PtSi4 (Ccce), pressure: 2.5 GPa by DFT (LDA) -> electronic density of states near the Fermi level (within about 0.2 eV) 0.106 states/eV per atom
Ag3CuSe2 (R32), -1% biaxial strain in the (11-20) plane by DFT (LDA) -> electronic density of states near the Fermi level (within about 0.2 eV) 0.048 states/eV per atom, E(ε) − E(0) 1.343 meV/atom, direction-averaged in-plane stress σip (positive for tension) -1.123 GPa
PtCs4O4 (C2/m) by OFR2 -> electronic density of states near the Fermi level (within about 0.2 eV) 1.320 states/eV per atom
SnAgSb (P3m1) by HSE12s -> electronic density of states near the Fermi level (within about 0.2 eV) 0.360 states/eV per atom, average band velocity magnitude at EF 9.058 10⁵ m/s